First-principles data

In₂Sn₇ (space group P3̄1m), (101̄0) face, 9.8 Å slab
functional: vdW-DF-cx
density of states within about 0.2 eV of the Fermi level: 0.441 states/eV per atom

Ta3NbV (space group C2/m), (010) surface, 9.1 Å film
functional: rev-vdW-DF2
density of states within about 0.2 eV of the Fermi level: 1.455 states/eV per atom

InMgNi (space group Pnma), (010) face, 6.4 Å slab
functional: rev-vdW-DF2
remark: doubtful
density of states within about 0.2 eV of the Fermi level: 0.713 states/eV per atom

V₄W₅ (space group C2/m), (010) face, 4.3 Å slab
functional: GGA-PBEsol
density of states within about 0.2 eV of the Fermi level: 1.444 states/eV per atom

Al₂Cu₄Ni (space group R3m)
functional: HSE06 hybrid DFT
density of states within about 0.2 eV of the Fermi level: 0.234 states/eV per atom

As₂Te₂TiZr (space group Imm2)
functional: HISS
density of states within about 0.2 eV of the Fermi level: 0.074 states/eV per atom

C₃N₂Ti₆ (space group C2/m), (110) face, 8.7 Å slab
functional: HSE06 hybrid DFT
density of states within about 0.2 eV of the Fermi level: 0.365 states/eV per atom

B₄Co₂Ta (space group Immm), (001) face, 18.5 Å slab
functional: HISS
density of states within about 0.2 eV of the Fermi level: 0.259 states/eV per atom

ZrAuAl2, (001) film, about 13 Å thick (on the ordered crystal's own axes), with Ga for the outermost Al
functional: r2SCAN meta-GGA
density of states within about 0.2 eV of the Fermi level: 0.585 states/eV per atom

CoS₄Zr₂ (space group Cm), (010) face, 5.4 Å slab
functional: HSE06 hybrid DFT
density of states within about 0.2 eV of the Fermi level: 0.130 states/eV per atom
spin polarisation near the Fermi level: -29.60 %
largest spin moment on one atom: 2.030 μB

Mo₂TaW (space group P4/mmm), (110) face, 4.5 Å slab
functional: DFT-LDA
density of states within about 0.2 eV of the Fermi level: 1.118 states/eV per atom

Pd₂Zn₅ (space group P4/mbm), (100) face, 4.4 Å slab
functional: GGA-PBEsol
density of states within about 0.2 eV of the Fermi level: 0.342 states/eV per atom

ordered Ta₀.₅Nb₀.₅W (space group P4/mmm), (110) face, 4.5 Å slab
functional: r2SCAN+SOC
remark: doubtful
density of states within about 0.2 eV of the Fermi level: 1.344 states/eV per atom

GeSc₂ (space group P4/nmm), (100) face, 10.1 Å slab
functional: r2SCAN meta-GGA
density of states within about 0.2 eV of the Fermi level: 0.872 states/eV per atom

Al₅Co₂Ni (space group I4mm), (100) face, 5.9 Å slab
functional: GGA-PBEsol
density of states within about 0.2 eV of the Fermi level: 0.619 states/eV per atom

Co2ZnSn4 (space group R-3m), (10-11) surface, 7.2 Å film
functional: optPBE-vdW
density of states within about 0.2 eV of the Fermi level: 0.720 states/eV per atom

MoAl (space group P4/nmm), (100) surface, 9.6 Å film
functional: HSEsol
density of states within about 0.2 eV of the Fermi level: 0.493 states/eV per atom

AlGeSc (space group C2/m), (100) face, 8.2 Å slab
functional: r2SCAN meta-GGA
density of states within about 0.2 eV of the Fermi level: 0.456 states/eV per atom

Ir₃PtRh₃ (space group R3̄), (0001) face, 8.8 Å slab
functional: HSE06 hybrid DFT
density of states within about 0.2 eV of the Fermi level: 0.816 states/eV per atom

Ag7Cu (space group Cmmm), (100) surface, 7.8 Å film
functional: DFT-LDA
density of states within about 0.2 eV of the Fermi level: 0.269 states/eV per atom

TaRu5Si4 (space group P4/mmm), (101) surface, 8.6 Å film
functional: HSE06 hybrid DFT
remark: doubtful
density of states within about 0.2 eV of the Fermi level: 0.258 states/eV per atom

CaPt2Ga2 (space group P4/nmm), (100) surface, 4.1 Å film
functional: r2SCAN meta-GGA
remark: doubtful
density of states within about 0.2 eV of the Fermi level: 0.275 states/eV per atom

Ca₄Pd₅Zr (space group P4/mmm), (101) face, 10.1 Å slab
functional: r2SCAN meta-GGA
density of states within about 0.2 eV of the Fermi level: 0.613 states/eV per atom

NbPtS₈Sn₂ (space group P2/m), 2D slab, layer count 2
functional: r2SCAN+D3(BJ)
remark: doubtful
density of states within about 0.2 eV of the Fermi level: 0.297 states/eV per atom